Computed values

Crystal & Functional & Result \\
\hline
oxygen adsorbed on an Ir bilayer on Pt(111) at a strain of +0.6% & PET-MAD (a learned potential) & adsorption energy E_ads of O at 1/4 monolayer -2.84 eV; differential adsorption energy of oxygen on going from 1/4 to 1/2 monolayer -2.14 eV; differential O chemisorption energy (1/2 → 1 ML) -1.23 eV; perpendicular O–substrate stretch at θ = 1/4 ML 442 cm-1 \\
O-covered Al(111) under a strain of +2% & HSE06 (our DFT code, free layers: 2, k points: 12, layers: 4) & adsorption energy E_ads of O at 1/4 monolayer -4.46 eV; differential adsorption energy of oxygen on going from 1/4 to 1/2 monolayer -4.90 eV; differential O chemisorption energy (1/2 → 1 ML) -5.15 eV; work function shift at 1/4 ML coverage -0.11 eV \\
O adsorbed on monolayer Pd on Ru(0001) under +3% strain & r²SCAN (our DFT code) & adsorption energy E_ads of O at 1/4 monolayer -1.10 eV; differential adsorption energy of oxygen on going from 1/4 to 1/2 monolayer -0.338 eV; differential O chemisorption energy (1/2 → 1 ML) 0.857 eV; work function shift at 1/4 ML coverage 0.77 eV; perpendicular O–substrate stretch at θ = 1/4 ML 434 cm-1 \\
O/Ni(1 ML)/Cu/Ni(111) system subjected to +4.8% strain & r²SCAN (our DFT code, free layers: 2, k points: 12, layers: 4) & adsorption energy E_ads of O at 1/4 monolayer -3.30 eV; differential adsorption energy of oxygen on going from 1/4 to 1/2 monolayer -2.23 eV; differential O chemisorption energy (1/2 → 1 ML) -0.622 eV; perpendicular O–substrate stretch at θ = 1/4 ML 469 cm-1 \\
O adsorbed on monolayer Nb on Ir(111) under +3% strain & PET-MAD (a learned potential) & adsorption energy E_ads of O at 1/4 monolayer -5.98 eV; differential adsorption energy of oxygen on going from 1/4 to 1/2 monolayer -5.62 eV; differential O chemisorption energy (1/2 → 1 ML) -4.97 eV; perpendicular O–substrate stretch at θ = 1/4 ML 521 cm-1 \\
atomic oxygen on the Tc monolayer supported on Ru(0001) & r²SCAN (our DFT code, free layers: 2, k points: 12, layers: 4, vacuum ang: 16) & adsorption energy E_ads of O at 1/4 monolayer -3.84 eV; differential adsorption energy of oxygen on going from 1/4 to 1/2 monolayer -3.48 eV; differential O chemisorption energy (1/2 → 1 ML) -3.09 eV; work function shift at 1/4 ML coverage 0.16 eV; perpendicular O–substrate stretch at θ = 1/4 ML 534 cm-1 \\
oxygen on Cu(111) at +10% strain & the mean of r²SCAN and BEEF-vdW & adsorption energy E_ads of O at 1/4 monolayer -2.07 eV; differential adsorption energy of oxygen on going from 1/4 to 1/2 monolayer -1.03 eV; differential O chemisorption energy (1/2 → 1 ML) 0.359 eV; work function shift at 1/4 ML coverage 0.87 eV; energy to exchange the top two layers with adsorbed oxygen 0.00 eV/atom \\
O/Pt(111) & RPA (GPAW) & adsorption energy E_ads of O at 1/4 monolayer -1.16 eV; differential adsorption energy of oxygen on going from 1/4 to 1/2 monolayer -0.562 eV; differential O chemisorption energy (1/2 → 1 ML) 0.476 eV \\
atomic oxygen on the Co monolayer supported on Pd(111) & PET-MAD (a learned potential) & adsorption energy E_ads of O at 1/4 monolayer -5.05 eV; differential adsorption energy of oxygen on going from 1/4 to 1/2 monolayer -4.58 eV; differential O chemisorption energy (1/2 → 1 ML) -4.18 eV; perpendicular O–substrate stretch at θ = 1/4 ML 390 cm-1 \\
oxygen chemisorbed on a one-atom-thick vanadium overlayer on osmium on the (0001) face of ruthenium at -3 percent strain & r²SCAN (VASP) & adsorption energy E_ads of O at 1/4 monolayer -5.84 eV; differential adsorption energy of oxygen on going from 1/4 to 1/2 monolayer -5.03 eV; differential O chemisorption energy (1/2 → 1 ML) -3.86 eV; perpendicular O–substrate stretch at θ = 1/4 ML 539 cm-1 \\
oxygen on a monolayer of Mo on Re(0001) at -1.5% strain & PET-MAD (a learned potential) & adsorption energy E_ads of O at 1/4 monolayer -5.64 eV; differential adsorption energy of oxygen on going from 1/4 to 1/2 monolayer -4.94 eV; differential O chemisorption energy (1/2 → 1 ML) -4.46 eV; perpendicular O–substrate stretch at θ = 1/4 ML 551 cm-1 \\
O-covered Pd(111) under a strain of +2% & the mean of r²SCAN and BEEF-vdW & adsorption energy E_ads of O at 1/4 monolayer -1.49 eV; differential adsorption energy of oxygen on going from 1/4 to 1/2 monolayer -0.794 eV; differential O chemisorption energy (1/2 → 1 ML) 0.379 eV; work function shift at 1/4 ML coverage 0.56 eV; perpendicular O–substrate stretch at θ = 1/4 ML 429 cm-1; energy to exchange the top two layers with adsorbed oxygen 0.00 eV/atom \\